DFT results

Within LAK, A15 Mo₃Sn is found to have a near-Fermi-level density of states (DOS, window half-width ≈ 0.4 eV) of 0.588 states/eV per atom.